Simulation summary

r²SCAN molecular dynamics predicts that the recoil ejection of GeF from the surface of F-modified Ge(100) (12.5 F atoms/nm² added to the clean p(2×2) buckled-dimer surface) (single-trajectory result for a 5.754 eV outward normal recoil of the whole GeF group, 2 Ge-Ge and 2 Ge-F bonds to the surface, Ge 1.73 Å below the highest atom, 1.28 nm² cell at 0 K) has a GeF displacement along the outward normal at t = 15.71 fs of 0.53 Å, a GeF displacement along the outward normal at t = 33.33 fs of 1.03 Å, a GeF displacement along the outward normal at t = 52.95 fs of 1.52 Å, a GeF displacement along the outward normal at t = 75.83 fs of 2.06 Å, a GeF displacement along the outward normal at t = 98.71 fs of 2.56 Å and a GeF displacement along the outward normal at t = 121.6 fs of 3.02 Å.